First-principles data

## HNMe2 adsorbed on bare 4H-SiC(11-20), coverage 0.93 per nm², intact
HSE06-D3//r²SCAN+rVV10 results
remark: the same calculation in r2SCAN+rVV10 missed its lab check
energy of adsorption, negative when adsorption is favorable: -2.45 eV

## CH3 adsorbed on Rh(211) precovered with 1.7 (Cp) per nm², 1.78 nm² cell
r²SCAN+rVV10//rev-vdW-DF2 results
remark: the same calculation in rev-vdW-DF2 missed its lab check on clean surfaces; the search may have missed a lower arrangement of the layer; the slab's lower magnetic state isn't used
E$_{ad}$ (negative = bound): -2.36 eV

## SiH$_{3}$CH$_{3}$ adsorbed on a CoSi$_{2}$(111) slab, Si-terminated and precovered with 3.4 EtCp per nm², A = 1.49 nm²
optB88-vdW//rev-vdW-DF2 results
remark: the same calculation in rev-vdW-DF2 missed its lab check on clean surfaces; the layer has a lower arrangement that the search missed
E$_{ad}$ (negative = bound): -0.43 eV

## InMe3 adsorbed on α-cristobalite SiO2(101) with 4.9 Cl per nm², molecular adsorption, coverage 0.61 nm⁻²
HSE06-D3//r²SCAN+rVV10 results
remark: not checked against measurements
energy of adsorption, negative when adsorption is favorable: -0.52 eV

## CH$_{2}$CHCCH adspecies on the Al termination of NiAl(100)
optB88-vdW//rev-vdW-DF2 results
remark: the same calculation in rev-vdW-DF2 missed its lab check
E$_{ad}$ (negative = bound): -3.85 eV
formation energy ΔE$_{f}$ with respect to gaseous CH$_{4}$ and H$_{2}$: 2.95 eV

## CHF3 adsorbed on bare Cu(100), coverage 0.99 per nm², intact
rev-vdW-DF2 results
remark: the same calculation in r2SCAN+rVV10 missed its lab check
energy of adsorption, negative when adsorption is favorable: -0.16 eV

## atomic I adsorbate on the Si termination of NiSi$_{2}$(111) after preadsorption of CH$_{2}$CHCH$_{2}$ to a surface density of 5.2 per nm², A = 1.15 nm²
r²SCAN+rVV10//rev-vdW-DF2 results
remark: the same calculation in rev-vdW-DF2 missed its lab check on clean surfaces; the surface itself rearranges; the layer has a lower arrangement that the search missed; the search may have missed a lower arrangement of the layer
E$_{ad}$ (negative = bound): -2.33 eV
change in adsorption energy relative to the clean surface (positive = weaker binding): 0.26 eV

## Ni(EtCp)2 adsorbed on Ni/Si-terminated NiSi(010) (axes b < a < c)
optB88-vdW//rev-vdW-DF2 results
remark: the same calculation in rev-vdW-DF2 missed its lab check
E$_{ad}$ (negative = bound): -2.43 eV
formation energy w.r.t. Ni(s) + CH$_{4}$(g) + H$_{2}$(g): 12.62 eV

## Si$_{2}$H$_{6}$ adsorbed on Si-terminated PtSi(011) (b < a < c) precovered with 15.8 Si nm⁻², A = 1.58 nm²
rev-vdW-DF2 results
remark: this method missed its lab check on clean surfaces; the search may have missed a lower arrangement of the layer
E$_{ad}$ (negative = bound): -0.42 eV
change in adsorption energy relative to the clean surface (positive = weaker binding): -0.07 eV

## SiH$_{2}$Cl$_{2}$ adsorbed on the bare (111) facet of Ag, molecular adsorption, coverage 0.87 nm⁻²
rev-vdW-DF2 results
remark: the same calculation in r2SCAN+rVV10 missed its lab check
energy of adsorption, negative when adsorption is favorable: -0.35 eV

## HI adsorbed on Mo(110) precovered with 2.3 (Cp) per nm², 1.75 nm² cell
optB88-vdW//rev-vdW-DF2 results
remark: the same calculation in rev-vdW-DF2 missed its lab check on clean surfaces
E$_{ad}$ (negative = bound): -0.92 eV

## TiCpCl3 adsorbed on Si-terminated C54-TiSi2(111) precovered with 13.9 H per nm², A = 1.36 nm²
optB88-vdW//rev-vdW-DF2 results
remark: the same calculation in rev-vdW-DF2 missed its lab check on clean surfaces; the surface itself rearranges; may include a further rebuilding of the surface
E$_{ad}$ (negative = bound): -0.74 eV
change in adsorption energy relative to the clean surface (positive = weaker binding): -0.02 eV

## AlH3(N(CH3)3) adsorbed on Al/Sc-terminated Al3Sc(111) precovered with 2.5 acac per nm², 2.03 nm² cell, acac: acetylacetonate
RPBE//rev-vdW-DF2 results
remark: the same calculation in rev-vdW-DF2 missed its lab check on clean surfaces; it may split as it lands
E$_{ad}$ (negative = bound): 0.58 eV

## Al(CH$_{3}$)$_{3}$ adsorbed on the CH$_{3}$-precovered Al-terminated Al$_{3}$Ta(110) surface (8.6 CH$_{3}$/nm²), A = 1.4 nm²
rev-vdW-DF2 results
remark: this method missed its lab check on clean surfaces; an adsorbed state may be short-lived; it may split as it lands; the layer has a lower arrangement that the search missed
E$_{ad}$ (negative = bound): -0.50 eV

## Si3H8 adsorbed on Si-terminated tetragonal MoSi2(112) precovered with 6.5 Br per nm², 1.24 nm² cell
RPBE//rev-vdW-DF2 results
remark: the same calculation in rev-vdW-DF2 missed its lab check on clean surfaces; the surface itself rearranges; the layer has a lower arrangement that the search missed
E$_{ad}$ (negative = bound): 0.32 eV
change in adsorption energy relative to the clean surface (positive = weaker binding): 0.05 eV

## Al(C2H5)2(dmap) adsorbed on Al/Cu-terminated θ-CuAl2(101), dmap: 1-dimethylamino-2-propoxide
r²SCAN+rVV10//rev-vdW-DF2 results
remark: the same calculation in rev-vdW-DF2 missed its lab check
E$_{ad}$ (negative = bound): -1.78 eV
formation energy (reference states: Al(s), CH$_{4}$(g), H$_{2}$O(g), NH$_{3}$(g), H$_{2}$(g)): 4.80 eV